DFT (r2SCAN) gives Hf2OsAl3 [P63/mmc, hexagonal] a bulk modulus K of 166 GPa.
DFT (r2SCAN) predicts that KAg2Se2 [I4/mmm] has a magnetic moment per atom of 0.00 μB per atom.
DFT (r2SCAN) gives YAG (Y3Al5O12) [Ia-3d, cubic] a G of 113 GPa and a tensile modulus of 283 GPa. When Y3Al5O12 (Ia-3d) is measured, the shear modulus is 114 GPa (garnet) and the Young's modulus is 283.6 GPa (ceramic).
DFT (r2SCAN) predicts that NiIn8Te6 [Fm-3m] has a density ρ of 6.01 g cm⁻³, an energy above the convex hull of competing phases of 189 meV/atom, a cohesive energy E_c of 2.73 eV/atom and a N(E_F) of 0.39 per eV per atom.
DFT (r2SCAN) gives Hf2OsSi2 [C2/m] a bulk modulus K of 190 GPa.
DFT (r2SCAN) gives KBa2Au4 [I-42d, tetragonal] a formation energy from the elements of -0.60 eV/atom.
DFT (r2SCAN) gives RbSr2Th2Ti4VO16 [P21/c, monoclinic] a density ρ of 5.99 g cm⁻³, an energy above the convex hull of competing phases of 49 meV/atom and a cohesive energy E_c of 6.67 eV/atom.
HSE06+D3 predicts that InGaSeS2 [P-3m1] has an average volume per atom of 22.7 Å^3/atom.